Computed values

[r2SCAN+rVV10] Y2WO6 [P2/c], (013) surface: surface formation energy = 1.1 J/m^2
[r2SCAN meta-GGA] cubic Y₂CaO₄(111) surface [Fd3̄m, no. 227]: surface formation energy = 1.6 J/m^2
[r2SCAN meta-GGA] triclinic RhOs₃SrB₄(110) surface [P1̄, no. 2]: surface formation energy = 1.9 J/m^2
[r2SCAN+rVV10] rhombohedral Mg₅Bi₄Y₁₅AsSe₁₅(011̄2) surface [R3̄m, no. 166]: surface formation energy = 0.7 J/m^2
[r2SCAN meta-GGA] cubic Re₄PbO₁₂(411) surface [Im3̄m, no. 229]: surface formation energy = 1.1 J/m^2
[r2SCAN meta-GGA] rhombohedral Zn₄Ca₂BaON₄(0001) surface [R3̄m, no. 166]: surface formation energy = 0.8 J/m^2
[r2SCAN meta-GGA] rhombohedral Al₄Ir₃Os(011̄5) surface [R3̄m, no. 166]: surface formation energy = 2.9 J/m^2
[r2SCAN meta-GGA] Tl2Cd3Te4 [Ibam], (001) surface (remark: may be polar): surface formation energy = 0.4 J/m^2
[r2SCAN meta-GGA] rutile-type cobalt dioxide(110) surface: surface formation energy = 1.2 J/m^2
[r2SCAN meta-GGA] rhombohedral ErBO₃ (erbium orthoborate) [R3̄c, no. 167], (011̄2) facet: surface formation energy = 1.1 J/m^2
[r2SCAN meta-GGA] monoclinic CaMg₂C₃O₉(201̄) surface [Cc, no. 9] (remark: may be polar): surface formation energy = 1.0 J/m^2
[r2SCAN+rVV10] tetragonal Sn₂ZnCdAs₄(110) surface [I4̄, no. 82]: surface formation energy = 0.7 J/m^2